Within r²SCAN, LaPtCuSn2 (space group #119) is found to have a mean Bader basin volume (La) of 23.8 Å³, a mean Bader basin volume (Pt) of 25.4 Å³, a mean Bader basin volume (Cu) of 16.5 Å³ and a mean Bader basin volume (Sn) of 23.5 Å³.
Ba2ZrSe4 (space group I4/mmm) was studied in r²SCAN+rVV10, where its electron mass (in the ab plane) equals 0.17 m_e.
Ba3Sn4P6 (space group #11) was studied in r²SCAN+rVV10, where its energy above hull equals 28 meV/atom, its cohesive energy equals 3.90 eV/atom, its density equals 4.76 g/cm³ and its formation energy with spin-orbit coupling equals -0.684 eV/atom.
La5Ta2O12 (space group #12) was studied in r²SCAN, where its distance to the next valence band of its spin equals 2.86 eV.